First-principles data

According to GGA-PBE, a S-for-N substitution in rock-salt ScN (Fm-3m) (1 of 16 replaced) (remark: doubtful: it includes the strain energy of another functional's geometry) has a ΔE_sub of 0.99 eV.

At the SCAN level, a Nb-for-Ta substitution (site 1 of 2) in YLuTa2O8 (yttrium lutetium tantalum oxide) (C2) (1 of 4 replaced) (remark: doubtful: it includes the strain energy of another functional's geometry) shows a ΔE_sub of 0.33 eV.

According to PET-OMAD-S (machine-learned potential), an In-for-W substitution in WNbSe2Te2 (P-6m2) (1 of 4 replaced) (remark: doubtful: it includes the strain energy of another functional's geometry) has a ΔE_sub of 2.33 eV.

According to r2SCAN+rVV10, an Y-for-Hf substitution (site 1 of 2) in Hf2NbTi5Si8 (hafnium niobium titanium silicide) (Pmm2) (1 of 4 replaced) has a ΔE_sub of 0.10 eV.

According to MACE-MPA-0 (machine-learned potential), Bi substituting for Pb in rock-salt PbSe (Fm-3m) (1 in 16) has a ΔE_sub of 0.52 eV.

At the PET-OMat-S (machine-learned potential) level, a N-for-C substitution (site 5 of 5) in SnSi4C5 (Cm) (1 of 15 replaced) shows a ΔE_sub of -1.02 eV.

At the MACE-MPA-0 (machine-learned potential) level, a Bi-for-Te substitution in PtTe (platinum telluride) (R-3m) (1 of 14 replaced) (remark: doubtful: it includes the strain energy of another functional's geometry) shows a ΔE_sub of 0.36 eV.

At the rSCAN level, Mg substituting for Li in ferroelectric LiTaO3 (R3c) (1 in 8) (remark: doubtful: it includes the strain energy of another functional's geometry) shows a ΔE_sub of 0.46 eV.

According to GGA-PBE, a Pd-for-Co substitution in CoAgAl4 intermetallic (R-3m) (1 of 4 replaced) has a ΔE_sub of -0.87 eV.

At the PET-MAD-S 1.6 (machine-learned potential) level, a Ta-for-Nb substitution in NbSiC2 (P63mc) (1 of 8 replaced) shows a ΔE_sub of -0.14 eV.

According to rev-vdW-DF2, a Fe-for-Nb substitution in MoNbSe3Te (P3m1) (1 of 4 replaced) has a ΔE_sub of 1.01 eV.

At the r2SCAN meta-GGA level, a Pb-for-In substitution (site 2 of 2) in In2GaP3 (indium gallium phosphide) (P3m1) (1 of 8 replaced) (remark: doubtful: it includes the strain energy of another functional's geometry) shows a ΔE_sub of 1.82 eV.

At the PET-OMat-S (machine-learned potential) level, a Cl-for-Se substitution (site 1 of 2) in Hg3Cd3Se2Te4 (P1) (1 of 4 replaced) shows a ΔE_sub of -0.51 eV.

At the GGA-PBEsol level, an In-for-Mo substitution (site 1 of 2) in delta3-MoN (1 of 16 replaced) shows a ΔE_sub of 3.95 eV.

At the DFT-LDA level, a Bi-for-S substitution in W2SSe3 (P3m1) (1 of 4 replaced) (remark: doubtful: it includes the strain energy of another functional's geometry) shows a ΔE_sub of 3.02 eV.

At the SevenNet-l3i5 (machine-learned potential) level, an O-for-N substitution (site 1 of 3) in Sc3In2N5 (scandium indium nitride) (C2/m) (1 of 15 replaced) shows a ΔE_sub of -2.65 eV.